Calculated properties

Compound & System & Functional & Remark & Theoretical E_g (counting any defect levels) [eV] \\
\hline
zinc blende AlN with Be on 18.8% of the cation sites and compensating vacancies on 6.25% of the N sites & stress-free, one quasi-random Al39Be9N45 cell & HSE06 on r2SCAN+rVV10 geometries & this method missed its lab check & 2.79 \\
tetragonal (P42/nmc) HfO2 with Ti on 12.5% of the cation sites & clamped to the polar phase's (111) plane at -2% biaxial strain, in its own lowest orientation, one quasi-random Hf28Ti4O64 cell & r²SCAN & not checked against measurements; the tetragonal cell is distorted, and is tetragonal only on average & 3.42 \\